First-principles data

According to r2SCAN with semicore states, a Zn atom (bonded to 5 O at 2.01 to 2.31 Å) in a-InGaZnO (In:Ga:Zn = 3:1:2) (pristine, quenched model 2) (remark: such values missed their lab check; a learned potential made the glass) has a ⁶⁷Zn C_Q of 22.8 MHz. According to LAK on r2SCAN geometries, a Zn atom (bonded to 5 O at 1.92 to 2.33 Å) in a-InGaZnO (In:Ga:Zn = 2:3:1) (pristine, quenched model 2) (remark: such values missed their lab check; a learned potential made the glass) has a ⁶⁷Zn C_Q of 28.1 MHz. According to HSE06 on r2SCAN geometries, a Zn atom (bonded to 5 O; 3.35 Å from the defect) at an O vacancy holding one H (charge +1; as H on metal; the missing O was bonded to 2 Ga and 1 Zn; nearest metals Ga at 1.8 Å, Ga at 2.1 Å, Ga at 3.2 Å, Zn at 3.4 Å and Zn at 3.4 Å) in a-InGaZnO (In:Ga:Zn = 1:1:2) (remark: such values missed their lab check; a learned potential made the glass; includes a lasting rearrangement of the glass) has a ⁶⁷Zn C_Q of -22.5 MHz. At the DFT (r2SCAN) level, a Zn atom (bonded to 4 O; 2.61 Å from the defect) at interstitial H (charge -1; as a hydroxyl; nearest metals Zn at 2.4 Å, Zn at 2.5 Å, Zn at 2.6 Å, In at 2.6 Å and Ga at 2.8 Å) in InGaZnO4 with an amorphous structure (remark: such values missed their lab check; a learned potential made the glass; it may ionize in a larger cell; metals trap two of the electrons, and in HSE06 such forms are almost never as stable as charge +1) shows a ⁶⁷Zn C_Q of 22.1 MHz and an asymmetry ηQ of the quadrupole coupling tensor of 0.64. According to HSE06 on r2SCAN geometries, a Zn atom (bonded to 5 O at 1.94 to 2.23 Å) in a-InGaZnO (In:Ga:Zn = 1:1:4) (pristine, quenched model 3) (remark: such values missed their lab check; a learned potential made the glass) has a ⁶⁷Zn C_Q of 15.0 MHz. At the DFT (r2SCAN) level, a Zn atom (bonded to 4 O; 2.89 Å from the defect) at an O vacancy holding one H (charge -1; as H on metal; the missing O was bonded to 1 In and 3 Zn; nearest metals Zn at 1.8 Å, Zn at 2.1 Å, In at 2.2 Å, Zn at 2.4 Å and Zn at 3.3 Å) in amorphous In-Zn oxide (In:Zn = 1:1) (remark: such values missed their lab check; a learned potential made the glass; it may ionize in a larger cell; metals trap two of the electrons, and in HSE06 such forms are almost never as stable as charge +1) shows a ⁶⁷Zn C_Q of 26.3 MHz and an asymmetry ηQ of the quadrupole coupling tensor of 0.19. At the HSE06 on r2SCAN geometries level, a Zn atom (bonded to 4 O; to 5 O without the defect; 2.05 Å from the defect) at an O vacancy (charge +2; the missing O was bonded to 4 Zn; nearest metals Zn at 2.1 Å, Zn at 2.5 Å, Zn at 2.6 Å, Zn at 2.7 Å and Zn at 3.7 Å) in amorphous InZnO_x (In/Zn = 1/5) (remark: such values missed their lab check; a learned potential made the glass; includes a lasting rearrangement of the glass) shows a ⁶⁷Zn C_Q of 15.9 MHz. At the LAK on r2SCAN geometries level, a Zn atom (bonded to 4 O; 3.08 Å from the defect) at an O vacancy holding two H (charge 0; as two H on metals; the missing O was bonded to 3 In; nearest metals In at 2.0 Å, In at 2.2 Å, In at 2.3 Å, Ga at 3.0 Å and Zn at 3.1 Å) in amorphous In-Ga-Zn oxide (In:Ga:Zn = 4:2:3) (remark: such values missed their lab check; a learned potential made the glass) shows a ⁶⁷Zn C_Q of 24.7 MHz. At the HSE06 on r2SCAN geometries level, a Zn atom (bonded to 4 O at 1.96 to 2.03 Å) in a-InGaZnO (In:Ga:Zn = 1:3:2) (pristine, quenched model 4) (remark: such values missed their lab check; a learned potential made the glass) shows a ⁶⁷Zn C_Q of 18.1 MHz. At the LAK on r2SCAN geometries level, a Zn atom (bonded to 4 O at 1.89 to 2.00 Å) in amorphous In-Ga-Zn oxide (In:Ga:Zn = 1:3:6) (defect-free, quenched sample 4) (remark: such values missed their lab check; a learned potential made the glass) shows a ⁶⁷Zn C_Q of -26.6 MHz. At the DFT (r2SCAN) level, a Zn atom (bonded to 4 O at 1.91 to 2.06 Å) in amorphous GaZnO_x (Ga/Zn = 1/1) (pristine, quenched model 2) (remark: such values missed their lab check; a learned potential made the glass; the sign means little, as η is near 1) shows a ⁶⁷Zn C_Q of -21.0 MHz and an asymmetry ηQ of the quadrupole coupling tensor of 0.94. According to DFT (r2SCAN), a Zn atom (bonded to 4 O at 1.92 to 2.03 Å) in a-InGaZnO (In:Ga:Zn = 2:1:2) (pristine, quenched model 1) (remark: such values missed their lab check; a learned potential made the glass) has a ⁶⁷Zn C_Q of -19.7 MHz and an asymmetry ηQ of the quadrupole coupling tensor of 0.79. At the r2SCAN with semicore states level, a Zn atom (bonded to 4 O at 1.95 to 2.07 Å) in a-InGaZnO (In:Ga:Zn = 3:1:1) (pristine, quenched model 3) (remark: such values missed their lab check; a learned potential made the glass) shows a ⁶⁷Zn C_Q of 17.5 MHz. According to LAK on r2SCAN geometries, a Zn atom (bonded to 4 O; 2.61 Å from the defect) at an O vacancy holding one H (charge +1; as H on metal; the missing O was bonded to 3 In and 1 Zn; nearest metals In at 1.9 Å, In at 2.5 Å, In at 2.5 Å, Zn at 2.6 Å and In at 3.3 Å) in a-InGaZnO (In:Ga:Zn = 5:1:3) (remark: such values missed their lab check; a learned potential made the glass; includes a lasting rearrangement of the glass; the sign means little, as η is near 1) has a ⁶⁷Zn C_Q of 31.4 MHz. According to LAK on r2SCAN geometries, a Zn atom (bonded to 4 O; 3.50 Å from the defect) at interstitial H (charge +1; as a hydroxyl; nearest metals Zn at 2.3 Å, Zn at 2.4 Å, Zn at 2.4 Å, Zn at 2.6 Å and Zn at 2.6 Å) in amorphous InZnO_x (In/Zn = 1/3) (remark: such values missed their lab check; a learned potential made the glass) has a ⁶⁷Zn C_Q of -19.7 MHz. At the LAK on r2SCAN geometries level, a Zn atom (neighbours O at 1.95, 1.99, 2.01 and 2.06 Å; H at 1.86 Å; nearest metal Zn at 2.85 Å; 1.86 Å from the defect) at interstitial H (charge -1; as H on metal; nearest metals Zn at 1.9 Å, In at 2.0 Å, In at 2.2 Å, Zn at 3.2 Å and Ga at 3.3 Å) in a-InGaZnO (In:Ga:Zn = 5:1:6) (remark: such values missed their lab check; a learned potential made the glass; usually not the lowest form at this charge) shows a ⁶⁷Zn C_Q of -14.2 MHz and an asymmetry ηQ of the quadrupole coupling tensor of 0.52. At the HSE06 on r2SCAN geometries level, a Zn atom (bonded to 4 O; 3.94 Å from the defect) at an O vacancy holding one H (charge -1; as H on metal; the missing O was bonded to 3 Ga; nearest metals In at 1.6 Å, Zn at 1.7 Å, In at 2.6 Å, Ga at 2.7 Å and Zn at 3.9 Å) in a-InGaZnO (In:Ga:Zn = 1:2:1) (remark: such values missed their lab check; a learned potential made the glass; metals trap two of the electrons, and in HSE06 such forms are almost never as stable as charge +1; the sign means little, as η is near 1) shows a ⁶⁷Zn C_Q of -24.4 MHz. At the r2SCAN with semicore states level, a Zn atom (bonded to 4 O at 1.96 to 2.12 Å) in amorphous In-Ga-Zn oxide (In:Ga:Zn = 2:1:1) (defect-free, quenched sample 6) (remark: such values missed their lab check; a learned potential made the glass) shows a ⁶⁷Zn C_Q of -24.6 MHz. At the HSE06 on r2SCAN geometries level, a Zn atom (bonded to 5 O; to 4 O without the defect; 2.42 Å from the defect) at an O vacancy holding two H (charge 0; as two H on metals; the missing O was bonded to 2 Ga and 1 Zn; nearest metals Ga at 1.8 Å, Zn at 2.0 Å, Zn at 2.5 Å, Zn at 2.6 Å and Zn at 3.5 Å) in amorphous GaZnO_x (Ga/Zn = 1/2) (remark: such values missed their lab check; a learned potential made the glass; includes a lasting rearrangement of the glass) shows a ⁶⁷Zn C_Q of -14.2 MHz.